Computed values

According to PET-OMAD-S (machine-learned potential), rhombohedral Al₅PSb₄ (space group R3m) has a volume per atom of 27.2 Å³/atom.
According to MACE-MPA-0 (machine-learned potential), Zr5Zn (space group P-62m) (+1.5% shear strain between [1-100] and [11-20]) has a strain-induced change in total energy of 0.366 meV atom⁻¹ and a σ_shear of 0.350 GPa.